* B-doped 3C-SiC (F-43m) with 3.12% of the Si sites substituted (1.5×10²¹ cm⁻³), neutral dopants on a regular lattice, r2SCAN cell of the dopant-free crystal, SOC off: LAK on r²SCAN geometries (remark: not checked against measurements) shift of the valence band maximum on doping, referenced to the host atomic cores 0.154 eV, fraction of spectral weight preserved at the valence band edge 98 %, B share of the VB edge 1.5 %, doping-induced conduction band edge shift (aligned at the host cores) 0.134 eV, Bloch character retained by the conduction band edge 100 %, B contribution to the conduction band minimum 0.4 %
* c-Ge (Fd-3m) at a substitutional N doping level of 3.4×10²⁰ cm⁻³ (atomic fraction 0.781%), neutral dopants arranged periodically, fixed undoped r2SCAN cell, without spin-orbit interaction, Ec evaluated at L: LAK on r²SCAN geometries (remark: not checked against measurements) shift of the valence band maximum on doping, referenced to the host atomic cores -0.031 eV, fraction of spectral weight preserved at the valence band edge 96 %, N share of the VB edge 0.8 %, doping-induced conduction band edge shift (aligned at the host cores) -0.007 eV, Bloch character retained by the conduction band edge 88 %, N contribution to the conduction band minimum 0.7 %
* F-43m SiGe containing 3.7×10²⁰ cm⁻³ of In_Si defects (1.56% of Si sites), ordered alloy, periodically repeated neutral dopants, lattice constants fixed at the undoped r2SCAN values, no SOC: TASK on r²SCAN geometries (remark: not checked against measurements) shift of the valence band maximum on doping, referenced to the host atomic cores 0.118 eV, fraction of spectral weight preserved at the valence band edge 88 %, In share of the VB edge 4.1 %, doping-induced conduction band edge shift (aligned at the host cores) 0.027 eV, Bloch character retained by the conduction band edge 98 %, In contribution to the conduction band minimum 0.4 %
* InAs (F-43m) with Bi on 1.56% of the As sites (2.8×10²⁰ cm⁻³), periodic array of neutral dopants, at the undoped r2SCAN+rVV10 lattice, no spin-orbit coupling: r2SCAN (remark: not checked against measurements) shift of the valence band maximum on doping, referenced to the host atomic cores 0.038 eV, fraction of spectral weight preserved at the valence band edge 95 %, Bi share of the VB edge 4.4 %, doping-induced conduction band edge shift (aligned at the host cores) 0.011 eV, Bloch character retained by the conduction band edge 99 %, Bi contribution to the conduction band minimum 0.5 %
* crystalline Si3Ge (P-4m2) with 7.5×10²⁰ cm⁻³ of Sn impurities at 2.08% Si-site occupancy, ordered alloy, periodic array of neutral dopants, site beside 2 Si and 2 Ge, at the undoped r2SCAN lattice, site symmetry mm2, no spin-orbit coupling: HSE06 on r²SCAN geometries (remark: not checked against measurements; another form is close in energy, and other methods may prefer it) shift of the valence band maximum on doping, referenced to the host atomic cores 0.029 eV, fraction of spectral weight preserved at the valence band edge 98 %, Sn share of the VB edge 3.3 %, doping-induced conduction band edge shift (aligned at the host cores) 0.001 eV, Bloch character retained by the conduction band edge 99 %, Sn contribution to the conduction band minimum 1.8 %
* InGaZnO4 (R3m) with Ge on 6.25% of the In sites (7.7×10²⁰ cm⁻³), crystal with Ga and Zn in separate layers, periodic array of neutral dopants, at the undoped r2SCAN lattice, no spin-orbit coupling: r2SCAN (remark: not checked against measurements) shift of the valence band maximum on doping, referenced to the host atomic cores 0.005 eV, fraction of spectral weight preserved at the valence band edge 99 %, Ge share of the VB edge 0.0 %, doping-induced conduction band edge shift (aligned at the host cores) -0.100 eV, Bloch character retained by the conduction band edge 98 %, Ge contribution to the conduction band minimum 2.3 %
* Ge (Fd-3m) with B on 1.85% of the Ge sites (8.1×10²⁰ cm⁻³), periodic array of neutral dopants, at the undoped r2SCAN lattice, no spin-orbit coupling, conduction band edge taken at L: LAK on r²SCAN geometries (remark: not checked against measurements) shift of the valence band maximum on doping, referenced to the host atomic cores 0.064 eV, fraction of spectral weight preserved at the valence band edge 99 %, B share of the VB edge 1.4 %, doping-induced conduction band edge shift (aligned at the host cores) 0.026 eV, Bloch character retained by the conduction band edge 99 %, B contribution to the conduction band minimum 1.6 %
* 4H-SiC:Ge (P63mc, [Ge] = 1.0×10²¹ cm⁻³, 2.08% of Si sites), periodically repeated neutral dopants, h site coordinated by 4 C, r2SCAN lattice constants of the pristine host, site symmetry 3m, no SOC: HSE06 on r²SCAN geometries (remark: not checked against measurements; another form is close in energy, and other methods may prefer it) shift of the valence band maximum on doping, referenced to the host atomic cores 0.004 eV, fraction of spectral weight preserved at the valence band edge 99 %, Ge share of the VB edge 0.8 %, doping-induced conduction band edge shift (aligned at the host cores) 0.017 eV, Bloch character retained by the conduction band edge 99 %, Ge contribution to the conduction band minimum 1.2 %
* 3C-SiC (F-43m) with Sn on 0.926% of the C sites (4.5×10²⁰ cm⁻³), periodic array of neutral dopants, at the undoped r2SCAN lattice, no spin-orbit coupling: LAK on r²SCAN geometries (remark: not checked against measurements) shift of the valence band maximum on doping, referenced to the host atomic cores -0.081 eV, fraction of spectral weight preserved at the valence band edge 85 %, Sn share of the VB edge 1.2 %, doping-induced conduction band edge shift (aligned at the host cores) -0.023 eV, Bloch character retained by the conduction band edge 98 %, Sn contribution to the conduction band minimum 1.3 %
* V-substituted 2H-MoS2 (P63/mmc, 2% of Mo replaced, N_V = 3.7×10²⁰ cm⁻³), layered crystal in bulk form, neutral dopant superlattice, r2SCAN+rVV10 cell parameters of the undoped host, SOC excluded: r²SCAN on r²SCAN+rVV10 geometries (remark: not checked against measurements) shift of the valence band maximum on doping, referenced to the host atomic cores 0.049 eV, fraction of spectral weight preserved at the valence band edge 97 %, V share of the VB edge 3.6 %, doping-induced conduction band edge shift (aligned at the host cores) 0.021 eV, Bloch character retained by the conduction band edge 99 %, V contribution to the conduction band minimum 0.9 %
* N-doped 3C-SiC (F-43m) with 3.7% of the C sites substituted (1.8×10²¹ cm⁻³), neutral dopants on a regular lattice, r2SCAN cell of the dopant-free crystal, SOC off: HSE06 on r²SCAN geometries (remark: not checked against measurements) shift of the valence band maximum on doping, referenced to the host atomic cores -0.075 eV, fraction of spectral weight preserved at the valence band edge 96 %, N share of the VB edge 0.9 %, doping-induced conduction band edge shift (aligned at the host cores) -0.134 eV, Bloch character retained by the conduction band edge 99 %, N contribution to the conduction band minimum 1.6 %
* F-43m InAs containing 6.6×10²⁰ cm⁻³ of C_As defects (3.7% of As sites), without spin-orbit coupling, r2SCAN+rVV10 cell size and shape kept as before doping, periodically spaced neutral dopants: r2SCAN (remark: not checked against measurements) shift of the valence band maximum on doping, referenced to the host atomic cores 0.027 eV, fraction of spectral weight preserved at the valence band edge 98 %, C share of the VB edge 2.2 %, doping-induced conduction band edge shift (aligned at the host cores) -0.086 eV, Bloch character retained by the conduction band edge 95 %, C contribution to the conduction band minimum 3.0 %
* Sn-substituted ZnO (P63mc, Zn-site dopant fraction 2.08%, dopant density 8.8×10²⁰ cm⁻³), neutral dopants on a regular lattice, r2SCAN cell of the dopant-free crystal, SOC off: HSE06 on r²SCAN geometries (remark: not checked against measurements) shift of the valence band maximum on doping, referenced to the host atomic cores -0.020 eV, fraction of spectral weight preserved at the valence band edge 96 %, Sn share of the VB edge 0.1 %
* F-43m SiGe containing 2.2×10²⁰ cm⁻³ of Bi_Si defects (0.926% of Si sites), ordered alloy, periodically repeated neutral dopants, lattice constants fixed at the undoped r2SCAN values, no SOC: TASK on r²SCAN geometries (remark: not checked against measurements) shift of the valence band maximum on doping, referenced to the host atomic cores -0.009 eV, fraction of spectral weight preserved at the valence band edge 100 %, Bi share of the VB edge 0.7 %, doping-induced conduction band edge shift (aligned at the host cores) -0.036 eV, Bloch character retained by the conduction band edge 95 %, Bi contribution to the conduction band minimum 2.7 %
* Pb-doped Si (Fd-3m, 3.12 at.% substitutional Pb, 1.5×10²¹ cm⁻³), neutral dopants on a regular lattice, r2SCAN cell of the dopant-free crystal, SOC off: HSE06 on r²SCAN geometries (remark: not checked against measurements) shift of the valence band maximum on doping, referenced to the host atomic cores 0.120 eV, fraction of spectral weight preserved at the valence band edge 91 %, Pb share of the VB edge 9.0 %, doping-induced conduction band edge shift (aligned at the host cores) -0.015 eV, Bloch character retained by the conduction band edge 95 %, Pb contribution to the conduction band minimum 6.0 %
* InGaZnO4 (space group R3m) doped with 1.4×10²¹ cm⁻³ Hf on 11.1% of the Ga sites, crystalline, Ga and Zn in distinct layers, ordered neutral dopants, lattice constants fixed at pristine r2SCAN values, SOC neglected: HSE06 on r²SCAN geometries (remark: not checked against measurements) shift of the valence band maximum on doping, referenced to the host atomic cores -0.061 eV, fraction of spectral weight preserved at the valence band edge 95 %, Hf share of the VB edge 0.3 %, doping-induced conduction band edge shift (aligned at the host cores) -0.102 eV, Bloch character retained by the conduction band edge 98 %, Hf contribution to the conduction band minimum 1.2 %
* c-Ge (Fd-3m) at a substitutional C doping level of 8.1×10²⁰ cm⁻³ (atomic fraction 1.85%), neutral dopants arranged periodically, fixed undoped r2SCAN cell, without spin-orbit interaction, Ec evaluated at L: LAK on r²SCAN geometries (remark: not checked against measurements; the doped cell is a semimetal) shift of the valence band maximum on doping, referenced to the host atomic cores -0.016 eV, fraction of spectral weight preserved at the valence band edge 97 %, C share of the VB edge 1.1 %, doping-induced conduction band edge shift (aligned at the host cores) -0.260 eV, Bloch character retained by the conduction band edge 68 %, C contribution to the conduction band minimum 7.1 %
* InGaZnO4 (space group R3m) doped with 3.1×10²¹ cm⁻³ Mg on 25% of the Zn sites, crystalline, Ga and Zn in distinct layers, ordered neutral dopants, lattice constants fixed at pristine r2SCAN values, SOC neglected: HSE06 on r²SCAN geometries (remark: not checked against measurements) shift of the valence band maximum on doping, referenced to the host atomic cores -0.154 eV, fraction of spectral weight preserved at the valence band edge 79 %, Mg share of the VB edge 0.4 %, doping-induced conduction band edge shift (aligned at the host cores) 0.075 eV, Bloch character retained by the conduction band edge 99 %, Mg contribution to the conduction band minimum 0.9 %
* F-43m InP containing 7.3×10²⁰ cm⁻³ of Si_P defects (3.7% of P sites), without spin-orbit coupling, r2SCAN+rVV10 cell size and shape kept as before doping, periodically spaced neutral dopants: TASK on r²SCAN geometries (remark: not checked against measurements) shift of the valence band maximum on doping, referenced to the host atomic cores 0.212 eV, fraction of spectral weight preserved at the valence band edge 81 %, Si share of the VB edge 8.8 %, doping-induced conduction band edge shift (aligned at the host cores) 0.080 eV, Bloch character retained by the conduction band edge 95 %, Si contribution to the conduction band minimum 0.6 %
* β-Ga2O3:Si (C2/m, [Si] = 6.3×10²⁰ cm⁻³, on 1.67% of Ga sites), neutral dopant in a periodic supercell, site coordinated by 4 O, undoped r2SCAN lattice parameters, without SOC: LAK on r²SCAN geometries (remark: not checked against measurements) shift of the valence band maximum on doping, referenced to the host atomic cores -0.018 eV, fraction of spectral weight preserved at the valence band edge 97 %, Si share of the VB edge 0.0 %, doping-induced conduction band edge shift (aligned at the host cores) -0.024 eV, Bloch character retained by the conduction band edge 100 %, Si contribution to the conduction band minimum 0.4 %
* P-doped 2H-WS2 (P63/mmc, 6.25% of S sites substituted, 2.3×10²¹ cm⁻³), layered crystal in bulk form, neutral dopant superlattice, r2SCAN+rVV10 cell parameters of the undoped host, SOC excluded: TASK on r²SCAN+rVV10 geometries (remark: not checked against measurements) shift of the valence band maximum on doping, referenced to the host atomic cores 0.307 eV, fraction of spectral weight preserved at the valence band edge 87 %, P share of the VB edge 10 %, doping-induced conduction band edge shift (aligned at the host cores) 0.053 eV, Bloch character retained by the conduction band edge 92 %, P contribution to the conduction band minimum 0.6 %
* SiGe (F-43m) with 6.25% of the Ge atoms replaced by P (1.5×10²¹ cm⁻³), ordered alloy, periodically repeated neutral dopants, lattice constants fixed at the undoped r2SCAN values, no SOC: LAK on r²SCAN geometries (remark: not checked against measurements) shift of the valence band maximum on doping, referenced to the host atomic cores -0.119 eV, fraction of spectral weight preserved at the valence band edge 97 %, P share of the VB edge 2.1 %, doping-induced conduction band edge shift (aligned at the host cores) -0.114 eV, Bloch character retained by the conduction band edge 97 %, P contribution to the conduction band minimum 6.2 %
* P-substituted 3C-SiC (F-43m, 1.56% of the C sublattice, dopant concentration 7.6×10²⁰ cm⁻³), neutral dopants on a regular lattice, r2SCAN cell of the dopant-free crystal, SOC off: LAK on r²SCAN geometries (remark: not checked against measurements) shift of the valence band maximum on doping, referenced to the host atomic cores -0.007 eV, fraction of spectral weight preserved at the valence band edge 99 %, P share of the VB edge 2.0 %, doping-induced conduction band edge shift (aligned at the host cores) -0.088 eV, Bloch character retained by the conduction band edge 99 %, P contribution to the conduction band minimum 1.8 %
* Nb-substituted 2H-MoSe2 (P63/mmc, 4.17% of Mo replaced, N_Nb = 6.7×10²⁰ cm⁻³), layered crystal in bulk form, neutral dopant superlattice, r2SCAN+rVV10 cell parameters of the undoped host, SOC excluded: r²SCAN on r²SCAN+rVV10 geometries (remark: not checked against measurements) shift of the valence band maximum on doping, referenced to the host atomic cores 0.065 eV, fraction of spectral weight preserved at the valence band edge 97 %, Nb share of the VB edge 3.1 %, doping-induced conduction band edge shift (aligned at the host cores) 0.034 eV, Bloch character retained by the conduction band edge 98 %, Nb contribution to the conduction band minimum 0.5 %
* F-43m InAs containing 2.8×10²⁰ cm⁻³ of Si_In defects (1.56% of In sites), without spin-orbit coupling, r2SCAN+rVV10 cell size and shape kept as before doping, periodically spaced neutral dopants: LAK on r²SCAN geometries (remark: not checked against measurements) shift of the valence band maximum on doping, referenced to the host atomic cores -0.023 eV, fraction of spectral weight preserved at the valence band edge 98 %, Si share of the VB edge 0.1 %, doping-induced conduction band edge shift (aligned at the host cores) -0.077 eV, Bloch character retained by the conduction band edge 96 %, Si contribution to the conduction band minimum 1.6 %
* F-43m GaAs containing 6.9×10²⁰ cm⁻³ of Ge_As defects (3.12% of As sites), neutral dopants on a regular lattice, r2SCAN cell of the dopant-free crystal, SOC off: TASK on r²SCAN geometries (remark: not checked against measurements) shift of the valence band maximum on doping, referenced to the host atomic cores 0.135 eV, fraction of spectral weight preserved at the valence band edge 95 %, Ge share of the VB edge 6.2 %, doping-induced conduction band edge shift (aligned at the host cores) 0.068 eV, Bloch character retained by the conduction band edge 95 %, Ge contribution to the conduction band minimum 0.7 %
* c-Ge (Fd-3m) at a substitutional Al doping level of 2.0×10²⁰ cm⁻³ (atomic fraction 0.463%), neutral dopants arranged periodically, fixed undoped r2SCAN cell, without spin-orbit interaction, Ec evaluated at L: r2SCAN (remark: not checked against measurements) shift of the valence band maximum on doping, referenced to the host atomic cores 0.026 eV, fraction of spectral weight preserved at the valence band edge 99 %, Al share of the VB edge 0.5 %, doping-induced conduction band edge shift (aligned at the host cores) 0.022 eV, Bloch character retained by the conduction band edge 99 %, Al contribution to the conduction band minimum 0.2 %
* hexagonal ZnO (P63mc) with S substituting for 6.25% of the O atoms (2.6×10²¹ cm⁻³), neutral dopants on a regular lattice, r2SCAN cell of the dopant-free crystal, SOC off: TASK on r²SCAN geometries (remark: not checked against measurements) shift of the valence band maximum on doping, referenced to the host atomic cores 0.311 eV, fraction of spectral weight preserved at the valence band edge 58 %, S share of the VB edge 20 %, doping-induced conduction band edge shift (aligned at the host cores) 0.183 eV, Bloch character retained by the conduction band edge 93 %, S contribution to the conduction band minimum 2.5 %
* N-doped Si3Ge (P-4m2, 1.5×10²¹ cm⁻³, 4.17% of Si sites substituted), ordered alloy, periodic array of neutral dopants, site beside 4 Si, at the undoped r2SCAN lattice, site symmetry m, no spin-orbit coupling: HSE06 on r²SCAN geometries (remark: not checked against measurements; another form is close in energy, and other methods may prefer it) shift of the valence band maximum on doping, referenced to the host atomic cores -0.057 eV, fraction of spectral weight preserved at the valence band edge 81 %, N share of the VB edge 3.1 %, energy of the minority-spin valence band edge relative to the majority-spin edge -0.052 eV, doping-induced conduction band edge shift (aligned at the host cores) 0.016 eV, Bloch character retained by the conduction band edge 93 %
* 4H-SiC (P63mc) with As on 2.78% of the C sites (1.3×10²¹ cm⁻³), periodic array of neutral dopants, site beside 4 Si (hexagonal), at the undoped r2SCAN lattice, site symmetry 3m, no spin-orbit coupling: r2SCAN (remark: not checked against measurements; another form is close in energy, and other methods may prefer it) shift of the valence band maximum on doping, referenced to the host atomic cores 0.090 eV, fraction of spectral weight preserved at the valence band edge 85 %, As share of the VB edge 10 %, doping-induced conduction band edge shift (aligned at the host cores) -0.135 eV, Bloch character retained by the conduction band edge 97 %, As contribution to the conduction band minimum 2.5 %
* Si (Fd-3m) with As on 1.85% of the Si sites (9.2×10²⁰ cm⁻³), periodic array of neutral dopants, at the undoped r2SCAN lattice, no spin-orbit coupling: TASK on r²SCAN geometries (remark: not checked against measurements) shift of the valence band maximum on doping, referenced to the host atomic cores -0.065 eV, fraction of spectral weight preserved at the valence band edge 99 %, As share of the VB edge 1.7 %, doping-induced conduction band edge shift (aligned at the host cores) -0.085 eV, Bloch character retained by the conduction band edge 93 %, As contribution to the conduction band minimum 4.5 %
* InGaZnO4 (space group R3m) doped with 3.1×10²¹ cm⁻³ Tl on 25% of the Ga sites, crystalline, Ga and Zn in distinct layers, ordered neutral dopants, lattice constants fixed at pristine r2SCAN values, SOC neglected: HSE06 on r²SCAN geometries (remark: not checked against measurements) shift of the valence band maximum on doping, referenced to the host atomic cores 0.026 eV, fraction of spectral weight preserved at the valence band edge 93 %, Tl share of the VB edge 0.3 %, doping-induced conduction band edge shift (aligned at the host cores) -0.341 eV, Bloch character retained by the conduction band edge 96 %, Tl contribution to the conduction band minimum 14 %